Computed values

Na8SF6 (space group R-3), lattice parameters set to Ag8SF6 values by r2SCAN meta-GGA => average nearest-neighbor distance 2.204 Å, Na-site bond distance averaged over the first neighbor shell 2.158 Å